With r2SCAN+U, we obtain for FeAl2TeO8 (Cmmm) an incompressibility of 225 GPa.
With r2SCAN+rVV10, we obtain for monoclinic CH4NaO7P2Sm (P2_1/c, No. 14) an incompressibility of 63 GPa.
Calculations on Ca2Sb2O6(O2) (P-1) with DFT-r2SCAN yield an incompressibility of 102 GPa.
Calculations on B2 YbZn (Pm-3m) with DFT-r2SCAN yield an incompressibility of 49 GPa.
With DFT-r2SCAN, we obtain for tetragonal Ho2Pd2Pb (P4/mbm, No. 127) an incompressibility of 93 GPa.
Calculations on tetragonal Sc3PtGa2 (P4/mmm, No. 123) with DFT-r2SCAN yield an incompressibility of 100 GPa.
With DFT-r2SCAN, we obtain for tetragonal Fe4CoB2P (I4/mcm, No. 140) an incompressibility of 193 GPa.
With DFT-r2SCAN, we obtain for tetragonal Sc2ZrPd (P4/mmm, No. 123) an incompressibility of 86 GPa.
Calculations on stillwellite (CeSiBO5) (P3_1, No. 144) with r2SCAN+U yield an incompressibility of 156 GPa.
With DFT-r2SCAN, we obtain for TmH3 (P-3c1) an incompressibility of 90 GPa.
With DFT-r2SCAN, we obtain for orthorhombic NbRhPt (Cmcm, No. 63) an incompressibility of 246 GPa.
Calculations on Sc2Se2S (C2/m) with DFT-r2SCAN yield an incompressibility of 55 GPa.
With r2SCAN+rVV10, we obtain for monoclinic Ba2SrSnSe4 (P2/m, No. 10) an incompressibility of 45 GPa.
Calculations on Sr2YCo2GaO7 (Ima2) with r2SCAN+U yield an incompressibility of 112 GPa.
Calculations on tetragonal Pd2Ag (I4/mmm, No. 139) with DFT-r2SCAN yield an incompressibility of 154 GPa.
Calculations on tetragonal SrLaPd5Ge2 (P4/mmm, No. 123) with DFT-r2SCAN yield an incompressibility of 94 GPa.
Calculations on cubic Sc4Ir7Ga6 (Im-3m, No. 229) with DFT-r2SCAN yield an incompressibility of 180 GPa.
With DFT-r2SCAN, we obtain for CoGa3 (P42/mnm) an incompressibility of 113 GPa.
Calculations on YRuPO (P4/nmm) with DFT-r2SCAN yield an incompressibility of 124 GPa.
With DFT-r2SCAN, we obtain for orthorhombic ScHf2Ni4Si4 (Immm, No. 71) an incompressibility of 174 GPa.
Calculations on hexagonal Sc6MnSb2 (P-62m, No. 189) with DFT-r2SCAN yield an incompressibility of 68 GPa.
Calculations on PdO2 (P-3m1) with r2SCAN+rVV10 yield an incompressibility of 85 GPa.
With r2SCAN+rVV10, we obtain for monoclinic Sr2LaAgSe4 (P2/m, No. 10) an incompressibility of 53 GPa.
With DFT-r2SCAN, we obtain for VFeCo4Ga2 (R-3m) an incompressibility of 196 GPa.
Calculations on Y3Mg3Pd2Pt (P-62m) with DFT-r2SCAN yield an incompressibility of 80 GPa.
With DFT-r2SCAN, we obtain for trigonal V5W4 (P-3m1, No. 164) an incompressibility of 246 GPa.
With DFT-r2SCAN, we obtain for orthorhombic YWN2 (Pnma, No. 62) an incompressibility of 242 GPa.
With DFT-r2SCAN, we obtain for tetragonal V3Au2 (I4/mmm, No. 139) an incompressibility of 146 GPa.
With DFT-r2SCAN, we obtain for Sc3AgAu2 (P4/mmm) an incompressibility of 106 GPa.
Calculations on trigonal SrMgPt2Ga2 (P-3m1, No. 164) with DFT-r2SCAN yield an incompressibility of 84 GPa.
Calculations on orthorhombic La2RuSn4 (Amm2, No. 38) with DFT-r2SCAN yield an incompressibility of 69 GPa.
Calculations on triclinic C6H8Na2O11S2 (P-1, No. 2) with r2SCAN+rVV10 yield an incompressibility of 28 GPa.